First-principles data

Calculations on orthorhombic Cu<sub>2</sub>ZnSiS<sub>4</sub> with r2SCAN yield a phonon thermal conductivity κ<sub>ph</sub> in the direction where it is highest, from the Boltzmann equation with r2SCAN at 300 K of 8.58 W/(m K).
With r²SCAN+rVV10, we obtain for CdTe a phonon thermal conductivity κ<sub>ph</sub> in the direction where it is highest, from the Boltzmann equation with r2SCAN at 300 K of 5.39 W/(m K).
With r²SCAN+rVV10, we obtain for ordered ZnTe<sub>0.5</sub>Se<sub>0.5</sub> in #160 a phonon thermal conductivity κ<sub>ph</sub> in the direction where it is highest, from the Boltzmann equation with r2SCAN at 300 K of 12.24 W/(m K).
Calculations on Sr<sub>2</sub>SiO<sub>3</sub>Cl<sub>2</sub> in #87 with r2SCAN yield a phonon thermal conductivity κ<sub>ph</sub> in the direction where it is highest, from the Boltzmann equation with r2SCAN at 300 K of 1.08 W/(m K) and a κ<sub>L</sub>(isotopically pure)/κ<sub>L</sub>(natural) − 1 (r2SCAN, 300 K) of 0.6 %.
With r2SCAN, we obtain for CaTeO4 in Pbcn a phonon thermal conductivity κ<sub>ph</sub> in the direction where it is highest, from the Boltzmann equation with r2SCAN at 300 K of 7.73 W/(m K).
With r2SCAN, we obtain for Y<sub>6</sub>MoO<sub>12</sub> in #148 a phonon thermal conductivity κ<sub>ph</sub> in the direction where it is highest, from the Boltzmann equation with r2SCAN at 300 K of 4.33 W/(m K).
With r²SCAN+rVV10, we obtain for Sr<sub>2</sub>In<sub>2</sub>SeS<sub>4</sub> in #164 a phonon thermal conductivity κ<sub>ph</sub> in the direction where it is highest, from the Boltzmann equation with r2SCAN at 300 K of 6.31 W/(m K).
With r2SCAN, we obtain for Cd<sub>2</sub>ZnS<sub>3</sub> in #44 a phonon thermal conductivity κ<sub>ph</sub> in the direction where it is highest, from the Boltzmann equation with r2SCAN at 300 K of 11.01 W/(m K) and a κ<sub>L</sub>(isotopically pure)/κ<sub>L</sub>(natural) − 1 (r2SCAN, 300 K) of 4.42 %.
With r2SCAN, we obtain for Mg2C3 in Pnnm a phonon thermal conductivity κ<sub>ph</sub> in the direction where it is highest, from the Boltzmann equation with r2SCAN at 300 K of 33.24 W/(m K).
Calculations on BaGe<sub>2</sub> in #62 with r²SCAN+rVV10 yield a phonon thermal conductivity κ<sub>ph</sub> in the direction where it is highest, from the Boltzmann equation with r2SCAN at 300 K of 1.31 W/(m K).
Calculations on La<sub>3</sub>GaTe<sub>2</sub> in #12 (temperature: 300) with r2SCAN (remark: without scattering by electrons; metallic, and in good metals electrons carry most of the heat; the lattice part leaves out scattering by electrons, so may be too high) yield a phonon thermal conductivity κ<sub>ph</sub> in the direction where it is highest, from the Boltzmann equation with r2SCAN at 300 K of 10.45 W/(m K), a directionally averaged lattice thermal conductivity κ<sub>l</sub> at 300 K for a monoisotopic composition (Peierls–Boltzmann equation, r2SCAN) of 9.82 W/(m K), a r2SCAN phonon thermal conductivity in the a direction at 300 K from Boltzmann transport theory of 10.31 W/(m K), a component of the lattice thermal conductivity tensor along b at 300 K (DFT-r2SCAN, BTE) of 8.97 W/(m K) and a κ<sub>ph</sub> ∥ c (300 K, BTE, r2SCAN) of 9.95 W/(m K).
With r2SCAN, we obtain for zircon-type ScPO<sub>4</sub> a phonon thermal conductivity κ<sub>ph</sub> in the direction where it is highest, from the Boltzmann equation with r2SCAN at 300 K of 22.28 W/(m K) and a κ<sub>L</sub>(isotopically pure)/κ<sub>L</sub>(natural) − 1 (r2SCAN, 300 K) of 0.18 %.
Calculations on LN-type ZnTiO<sub>3</sub> with r2SCAN yield a phonon thermal conductivity κ<sub>ph</sub> in the direction where it is highest, from the Boltzmann equation with r2SCAN at 300 K of 5.63 W/(m K).
With r²SCAN+rVV10, we obtain for α-BiTaO<sub>4</sub> a phonon thermal conductivity κ<sub>ph</sub> in the direction where it is highest, from the Boltzmann equation with r2SCAN at 300 K of 4.03 W/(m K).
Calculations on beta-AgGaO<sub>2</sub> with r2SCAN yield a phonon thermal conductivity κ<sub>ph</sub> in the direction where it is highest, from the Boltzmann equation with r2SCAN at 300 K of 0.99 W/(m K).
Calculations on HgCdSeS in #160 with r2SCAN yield a phonon thermal conductivity κ<sub>ph</sub> in the direction where it is highest, from the Boltzmann equation with r2SCAN at 300 K of 1.35 W/(m K).